Calculated properties

| crystal | space group | theory | lowest ω_opt(Γ) (< 0 if imaginary) [1/cm] |
|---|---|---|---|
| C5 Si4 Ta1 | Cm, #8 | DFT (PBEsol) | 115.2 |